DFT results

Within r²SCAN, ordered MnAl₁.₅Ga₁.₅ (P2/m) (remark: doubtful: it includes the strain energy of another functional's geometry) is found to have a ΔE relative to the C222 configuration of 15.01 meV atom⁻¹. ordered Mg₀.₄Cd₀.₂Hg₀.₄Te (C2) was studied in HSE06, where its ΔE relative to the C222 configuration equals -0.201 meV atom⁻¹. Within r²SCAN, AlAs₆Ga₃In₂ (C2) (C2 ordering, 36% unlike pairs) is found to have a ΔE relative to the C222 configuration of -1.485 meV atom⁻¹. B₄C₂CoIr₃La₂ (P4₂/nnm) was studied in BEEF-vdW (remark: doubtful: it includes the strain energy of another functional's geometry), where its ΔE relative to the C222 configuration equals 1.247 meV atom⁻¹.